Compound  Symmetry  System  Method  Phonon contribution to the electrical resistivity at 77 K (Ziman formula) [μΩ-cm]
211 MAX phase AlHf2C  -  -  the Boltzmann equation for a metal (r²SCAN, scaled by Ziman's formula, with PBEsol's spin-orbit correction)  2.24
ordered Ta0.5Nb2.5C2  C2/m  -  the Boltzmann equation for a metal (r²SCAN, scaled by Ziman's formula, with PBEsol's spin-orbit correction)  3.71
AlRe  P4/nmm  -  the Boltzmann equation for a metal (r²SCAN, scaled by Ziman's formula, with PBEsol's spin-orbit correction)  5.78
Pd3Pb2P  P4132  spin-orbit: if heavy  the Boltzmann equation for a metal (r²SCAN, scaled by Ziman's formula, with PBEsol's spin-orbit correction)  32.62
Re2C  P63/mmc  -  the Boltzmann equation for a metal (r²SCAN, scaled by Ziman's formula, with PBEsol's spin-orbit correction)  0.69
Cu2GeTe2Se  Imm2  -  the Boltzmann equation for a metal (r²SCAN, scaled by Ziman's formula, with PBEsol's spin-orbit correction)  15.77
HfAs  P213  -  the Boltzmann equation for a metal (r²SCAN, scaled by Ziman's formula, with PBEsol's spin-orbit correction)  3.59
CuGeAsTe  R3m  -  the Boltzmann equation for a metal (r²SCAN, scaled by Ziman's formula, with PBEsol's spin-orbit correction)  9.74
LiAu3  Pm-3m  -  the Boltzmann equation for a metal (r²SCAN, scaled by Ziman's formula, with PBEsol's spin-orbit correction)  2.01
TaScC2  R-3m  -  the Boltzmann equation for a metal (r²SCAN, scaled by Ziman's formula, with PBEsol's spin-orbit correction)  2.05
hexagonal tungsten monocarbide  -  -  the Boltzmann equation for a metal (r²SCAN, scaled by Ziman's formula, with PBEsol's spin-orbit correction)  0.96
Hf5Al2N3  R-3m  -  the Boltzmann equation for a metal (r²SCAN, scaled by Ziman's formula, with PBEsol's spin-orbit correction)  4.95